Simulation summary

hexagonal Sb₂Te, dilute Ag impurity
functional: r²SCAN+rVV10
remark: it replaces Sb
dissolution energy at saturation: -0.16 eV
solute misfit volume: -14.2 Å³ per solute atom

orthorhombic PtSi (space group Pnma), dilute Mo impurity
functional: r2SCAN
remark: it replaces Pt
dissolution energy at saturation: 0.53 eV
solute misfit volume: -0.6 Å³ per solute atom

LaRhSn2 (space group Cmcm), dilute Ba solute
functional: r2SCAN
remark: it replaces La
dissolution energy at saturation: 0.19 eV
solute misfit volume: 7.4 Å³ per solute atom

WC-type NbN, dilute Rh impurity
functional: r2SCAN
remark: it replaces Nb
dissolution energy at saturation: 2.61 eV
solute misfit volume: -0.2 Å³ per solute atom
impurity magnetic moment: 0.6 Bohr magnetons

HfCoSi (space group Pnma), dilute Mn impurity
functional: r2SCAN
remark: it replaces Co
dissolution energy at saturation: 0.34 eV
solute misfit volume: 2.8 Å³ per solute atom
impurity magnetic moment: -2.5 Bohr magnetons

CsCl-type PdIn, dilute Sb impurity
functional: r2SCAN
remark: it replaces In
dissolution energy at saturation: 0.65 eV
solute misfit volume: 5.9 Å³ per solute atom

silver subfluoride (Ag₂F) (space group P-3m1), dilute Cu impurity
functional: r2SCAN
remark: it replaces Ag
dissolution energy at saturation: 0.79 eV
solute misfit volume: -4.9 Å³ per solute atom

Sr₁₁In₇ (space group Fm-3m), dilute Si impurity
functional: r2SCAN
remark: it replaces In
dissolution energy at saturation: 0.51 eV
solute misfit volume: -22.4 Å³ per solute atom

CaAg₂Ge₂ (space group I4/mmm), dilute La impurity
functional: r2SCAN
remark: it replaces Ca
dissolution energy at saturation: -0.10 eV
solute misfit volume: 3.6 Å³ per solute atom

Mn5SiB2 (space group I4/mcm), dilute Nb solute
functional: r2SCAN
remark: it replaces Mn
dissolution energy at saturation: 0.69 eV
solute misfit volume: 8.2 Å³ per solute atom
impurity magnetic moment: -0.2 Bohr magnetons

hexagonal WC (space group P-6m2), dilute W-site Zr (ZrW)
functional: r2SCAN
dissolution energy at saturation: 2.72 eV
solute misfit volume: 4.9 Å³ per solute atom

Mn₂₃C₆ (space group Fm-3m), dilute Mn-site vanadium
functional: r2SCAN
dissolution energy at saturation: 0.51 eV
solute misfit volume: 0.1 Å³ per solute atom
impurity magnetic moment: -1.1 Bohr magnetons